{"compound": "La2PtAl3", "space_group": "R-3m", "system": "at 2 GPa", "method": "optB88-vdW", "volume [Å³ per atom]": 21.2}
{"compound": "ordered Ga0.5Al0.5N", "space_group": "R3m", "method": "hybrid DFT (HSE06)", "volume [Å³ per atom]": 10.9}
{"compound": "rubidium dibromoiodate (RbIBr2)", "space_group": "R-3m", "method": "DFT-LDA", "volume [Å³ per atom]": 48.9}
{"compound": "Cu-Ni-Al compound CuNi2Al3", "space_group": "P4/mmm", "method": "PET-OMAD-S (machine-learned potential)", "volume [Å³ per atom]": 12.1}
{"compound": "Sr-Rh-Sn compound SrRh3Sn2", "space_group": "P6mm", "method": "hybrid DFT (HSE06)", "volume [Å³ per atom]": 20.3}
{"compound": "ordered Sn0.5Ge0.5O2", "space_group": "I-4m2", "system": "(001)-plane biaxial strain: -0.8%", "method": "DFT (r2SCAN)", "volume [Å³ per atom]": 12.0}
{"compound": "Ga3NAs2", "space_group": "P3m1", "method": "CAM-B3LYP", "volume [Å³ per atom]": 18.7}
{"compound": "Ti-Mg compound Ti3Mg2", "space_group": "R-3m", "system": "(0001)-plane biaxial strain: -0.8%", "method": "DFT (r2SCAN)", "volume [Å³ per atom]": 18.7}
{"compound": "Sc6Ga2N (scandium gallium nitride)", "space_group": "Fm-3m", "system": "(001)-plane biaxial strain: +1%", "method": "PET-OMat-S (machine-learned potential)", "volume [Å³ per atom]": 19.3}
{"compound": "Ta-Nb-W compound Ta2NbW5", "space_group": "P-4m2", "method": "PBEsol+SOC", "volume [Å³ per atom]": 16.2}
{"compound": "V-Ir-Ga compound VIr2Ga", "space_group": "Fm-3m", "method": "PET-OMat-S (machine-learned potential)", "volume [Å³ per atom]": 14.3}
{"compound": "ordered In0.5Ga0.5As", "space_group": "Cmmm", "method": "DFT-LDA", "volume [Å³ per atom]": 26.5}